At the AMSET without the carriers' screening of phonons (r2SCAN's bands fitted to HSE06's, with spin-orbit coupling) level, wurtzite-stannite Cu2CdGeS4 (space group Pmn21) shows a share of polar phonons in the pure crystal's scattering of holes at 300 K of 94 %, a ratio of the best axis's peak power factor with holes at 300 K by AMSET to the worst axis's at that doping of 1.8, a peak power factor with holes at 300 K by AMSET along the best axis of 11.7 μW/(cm K²), a conductivity with 10¹⁹ holes per cm³ at 300 K by AMSET of 33 S/cm and a mobility with 10¹⁹ holes per cm³ at 300 K by AMSET of 21 cm²/(V s).